Compound	Space group	Case	Method	Remark	Result
monoclinic Ga$_{2}$O$_{3}$	-	Mg$_{\mathrm{Ga}}$–C$_{\mathrm{O}}$ pair, lowest-energy configuration for each charge state	HSE06	the pair may not be bound; the supercell may bias an open shell's anisotropy; its two charges lie on unlike sites or axes; not checked against measurements	transition level above the valence band top at a hydrostatic volume change of -1.5% (-1/-2) 3.893 eV; transition level above the valence band top at a hydrostatic volume change of +1.5% (-1/-2) 3.731 eV; transition level above the valence band top at +2% biaxial strain in the (001) plane (-1/-2) 3.860 eV; transition level above the valence band top at -1% strain under uniaxial stress along [100] (-1/-2) 3.743 eV; transition level above the valence band top at +1% strain under uniaxial stress along [100] (-1/-2) 3.877 eV
α-quartz SiO2	P3221	P on O's site, in its lowest form at each charge	HSE06	the supercell may bias an open shell's anisotropy; not checked against measurements	transition level above the valence band top at a hydrostatic volume change of -1.5% (0/-1) 4.897 eV; transition level above the valence band top at a hydrostatic volume change of +1.5% (0/-1) 4.866 eV; transition level above the valence band top at -2% biaxial strain in the (001) plane (0/-1) 4.924 eV; transition level above the valence band top at +2% biaxial strain in the (001) plane (0/-1) 4.807 eV; transition level above the valence band top at -1% strain under uniaxial stress along [100] in the most favourable orientation (0/-1) 4.899 eV; transition level above the valence band top at +1% strain under uniaxial stress along [100] in the most favourable orientation (0/-1) 4.869 eV
Si-I	-	Si$_{\mathrm{i}}$–B$_{\mathrm{Si}}$ pair, lowest-energy configuration for each charge state	HSE06	-	transition level above the valence band top at a hydrostatic volume change of -1.5% (+1/-1) 0.899 eV; transition level above the valence band top at a hydrostatic volume change of +1.5% (+1/-1) 0.860 eV; transition level above the valence band top at -2% biaxial strain in the (001) plane in the most favourable orientation (+1/-1) 0.782 eV; transition level above the valence band top at +2% biaxial strain in the (001) plane in the most favourable orientation (+1/-1) 0.643 eV; transition level above the valence band top at -1% strain under uniaxial stress along [110] in the most favourable orientation (+1/-1) 0.779 eV; transition level above the valence band top at +1% strain under uniaxial stress along [110] in the most favourable orientation (+1/-1) 0.784 eV
cubic diamond (C)	-	B$_{\mathrm{C}}$–B$_{\mathrm{C}}$ pair, lowest-energy configuration for each charge state	HSE06	the pair may not be bound	transition level above the valence band top at a hydrostatic volume change of -1.5% (-1/-2) 2.752 eV; transition level above the valence band top at a hydrostatic volume change of +1.5% (-1/-2) 2.754 eV; transition level above the valence band top at -2% biaxial strain in the (001) plane in the most favourable orientation (-1/-2) 2.630 eV; transition level above the valence band top at +2% biaxial strain in the (001) plane in the most favourable orientation (-1/-2) 2.521 eV; transition level above the valence band top at -1% strain under uniaxial stress along [110] in the most favourable orientation (-1/-2) 2.727 eV; transition level above the valence band top at +1% strain under uniaxial stress along [110] in the most favourable orientation (-1/-2) 2.711 eV
m-ZrO$_{2}$	-	H$_{\mathrm{i}}$–N$_{\mathrm{O}}$ pair, lowest-energy configuration for each charge state	HSE06	not checked against measurements	transition level above the valence band top at a hydrostatic volume change of -1.5% (+2/0) 1.740 eV; transition level above the valence band top at a hydrostatic volume change of +1.5% (+2/0) 1.783 eV; transition level above the valence band top at -2% biaxial strain in the (001) plane (+2/0) 1.895 eV; transition level above the valence band top at +2% biaxial strain in the (001) plane (+2/0) 1.717 eV; transition level above the valence band top at -1% strain under uniaxial stress along [100] (+2/0) 1.774 eV; transition level above the valence band top at +1% strain under uniaxial stress along [100] (+2/0) 1.745 eV
wurtzite AlN	-	W$_{\mathrm{Al}}$ defect, lowest-energy configuration for each charge state	HSE06	not checked against measurements	transition level above the valence band top at a hydrostatic volume change of -1.5% (+3/+2) 1.589 eV; transition level above the valence band top at a hydrostatic volume change of +1.5% (+3/+2) 1.651 eV; transition level above the valence band top at -2% biaxial strain in the (001) plane (+3/+2) 1.765 eV; transition level above the valence band top at +2% biaxial strain in the (001) plane (+3/+2) 1.481 eV; transition level above the valence band top at -1% strain under uniaxial stress along [100] in the most favourable orientation (+3/+2) 1.639 eV; transition level above the valence band top at +1% strain under uniaxial stress along [100] in the most favourable orientation (+3/+2) 1.578 eV
3C-SiC	F-43m	B on Si's site next to B on Si's site, in its lowest form at each charge	HSE06	the pair may not be bound; not checked against measurements	transition level above the valence band top at a hydrostatic volume change of -1.5% (-1/-2) 1.151 eV; transition level above the valence band top at a hydrostatic volume change of +1.5% (-1/-2) 1.228 eV; transition level above the valence band top at +2% biaxial strain in the (001) plane in the most favourable orientation (-1/-2) 1.152 eV; transition level above the valence band top at -1% strain under uniaxial stress along [110] in the most favourable orientation (-1/-2) 1.130 eV; transition level above the valence band top at +1% strain under uniaxial stress along [110] in the most favourable orientation (-1/-2) 1.206 eV
monoclinic HfZrO$_{4}$	Pc	W$_{\mathrm{Hf}}$ defect, alloy with ordered site occupancies, energetically preferred defect structure taken separately for each charge	HSE06	the supercell may bias an open shell's anisotropy; not checked against measurements	transition level above the valence band top at a hydrostatic volume change of -1.5% (+2/+1) 3.055 eV; transition level above the valence band top at a hydrostatic volume change of +1.5% (+2/+1) 3.093 eV; transition level above the valence band top at -2% biaxial strain in the (001) plane (+2/+1) 3.021 eV; transition level above the valence band top at -1% strain under uniaxial stress along [100] (+2/+1) 3.019 eV; transition level above the valence band top at +1% strain under uniaxial stress along [100] (+2/+1) 3.119 eV
HfSiO4	I41/amd	P on Si's site next to a vacancy of O, in its lowest form at each charge	HSE06	not checked against measurements	transition level above the valence band top at a hydrostatic volume change of -1.5% (-1/-3) 5.961 eV; transition level above the valence band top at a hydrostatic volume change of +1.5% (-1/-3) 5.799 eV; transition level above the valence band top at -2% biaxial strain in the (001) plane (-1/-3) 6.037 eV; transition level above the valence band top at -1% strain under uniaxial stress along [100] in the most favourable orientation (-1/-3) 5.912 eV; transition level above the valence band top at +1% strain under uniaxial stress along [100] in the most favourable orientation (-1/-3) 5.822 eV
HfO2	Pca21	F on O's site next to Si on Hf's site, in its lowest form at each charge	HSE06	its two charges lie on unlike sites or axes; not checked against measurements	transition level above the valence band top at a hydrostatic volume change of -1.5% (+1/-1) 5.062 eV; transition level above the valence band top at a hydrostatic volume change of +1.5% (+1/-1) 4.969 eV; transition level above the valence band top at -2% biaxial strain in the (001) plane (+1/-1) 5.055 eV; transition level above the valence band top at +2% biaxial strain in the (001) plane (+1/-1) 4.963 eV; transition level above the valence band top at -1% strain under uniaxial stress along [100] (+1/-1) 4.991 eV; transition level above the valence band top at +1% strain under uniaxial stress along [100] (+1/-1) 5.036 eV
zinc-blende SiGe	F$\bar{4}$3m	Si$_{\mathrm{i}}$ defect, alloy with ordered site occupancies, energetically preferred defect structure taken separately for each charge	HSE06	not checked against measurements	transition level above the valence band top at a hydrostatic volume change of -1.5% (+2/0) 0.375 eV; transition level above the valence band top at a hydrostatic volume change of +1.5% (+2/0) 0.386 eV; transition level above the valence band top at -2% biaxial strain in the (001) plane in the most favourable orientation (+2/0) 0.255 eV; transition level above the valence band top at +2% biaxial strain in the (001) plane in the most favourable orientation (+2/0) 0.187 eV; transition level above the valence band top at -1% strain under uniaxial stress along [110] in the most favourable orientation (+2/0) 0.288 eV; transition level above the valence band top at +1% strain under uniaxial stress along [110] in the most favourable orientation (+2/0) 0.310 eV
sapphire (Al$_{2}$O$_{3}$)	-	Cr$_{\mathrm{Al}}$ defect, lowest-energy configuration for each charge state	HSE06	the supercell may bias an open shell's anisotropy; not checked against measurements	transition level above the valence band top at a hydrostatic volume change of -1.5% (0/-1) 6.080 eV; transition level above the valence band top at a hydrostatic volume change of +1.5% (0/-1) 5.857 eV; transition level above the valence band top at -2% biaxial strain in the (001) plane (0/-1) 6.168 eV; transition level above the valence band top at +2% biaxial strain in the (001) plane (0/-1) 5.545 eV; transition level above the valence band top at -1% strain under uniaxial stress along [100] in the most favourable orientation (0/-1) 5.975 eV; transition level above the valence band top at +1% strain under uniaxial stress along [100] in the most favourable orientation (0/-1) 5.865 eV
wurtzite GaN	P6$_{3}$mc	Ni$_{\mathrm{Ga}}$ defect, lowest-energy configuration for each charge state	HSE06	not checked against measurements	transition level above the valence band top at a hydrostatic volume change of -1.5% (0/-1) 1.739 eV; transition level above the valence band top at a hydrostatic volume change of +1.5% (0/-1) 1.647 eV; transition level above the valence band top at +2% biaxial strain in the (001) plane (0/-1) 1.483 eV; transition level above the valence band top at -1% strain under uniaxial stress along [100] in the most favourable orientation (0/-1) 1.652 eV; transition level above the valence band top at +1% strain under uniaxial stress along [100] in the most favourable orientation (0/-1) 1.630 eV
monoclinic InGaZnO$_{4}$	P2/m	O$_{\mathrm{i}}$–Al$_{\mathrm{Ga}}$ pair, cation-ordered structure, lowest-energy configuration for each charge state	HSE06	the supercell may bias an open shell's anisotropy; not checked against measurements	transition level above the valence band top at a hydrostatic volume change of -1.5% (+1/0) 0.735 eV; transition level above the valence band top at a hydrostatic volume change of +1.5% (+1/0) 0.865 eV; transition level above the valence band top at -2% biaxial strain in the (001) plane (+1/0) 1.034 eV; transition level above the valence band top at +2% biaxial strain in the (001) plane (+1/0) 0.595 eV; transition level above the valence band top at -1% strain under uniaxial stress along [100] (+1/0) 0.837 eV; transition level above the valence band top at +1% strain under uniaxial stress along [100] (+1/0) 0.763 eV
wurtzite BeO	-	H$_{\mathrm{i}}$–V$_{\mathrm{Be}}$ pair, lowest-energy configuration for each charge state	HSE06	not checked against measurements	transition level above the valence band top at a hydrostatic volume change of -1.5% (+1/0) 0.863 eV; transition level above the valence band top at a hydrostatic volume change of +1.5% (+1/0) 0.901 eV; transition level above the valence band top at -2% biaxial strain in the (001) plane (+1/0) 0.886 eV; transition level above the valence band top at +2% biaxial strain in the (001) plane (+1/0) 0.788 eV; transition level above the valence band top at -1% strain under uniaxial stress along [100] in the most favourable orientation (+1/0) 0.891 eV; transition level above the valence band top at +1% strain under uniaxial stress along [100] in the most favourable orientation (+1/0) 0.858 eV